* ScAuSn (P-62m): AM05 near-Fermi-level density of states (DOS, window half-width ≈ 0.2 eV) 0.565 states/eV per atom
* Nb3Au (P4/nmm): DFT (r2SCAN) near-Fermi-level density of states (DOS, window half-width ≈ 0.2 eV) 0.836 states/eV per atom
* MnP-type zirconium monotelluride, +3% shear deformation between [010] and [001]: hybrid DFT (HSE06) near-Fermi-level density of states (DOS, window half-width ≈ 0.2 eV) 0.294 states/eV per atom
* Ca₃Ag₄In₂ (C2/m), uniaxial strain ∥ [100]: +2.4%, transverse dimensions constant: DFT (r2SCAN) near-Fermi-level density of states (DOS, window half-width ≈ 0.2 eV) 0.540 states/eV per atom, E(ε) − E(0) 2.829 meV/atom, uniaxial stress (+ tensile, − compressive) 1.481 GPa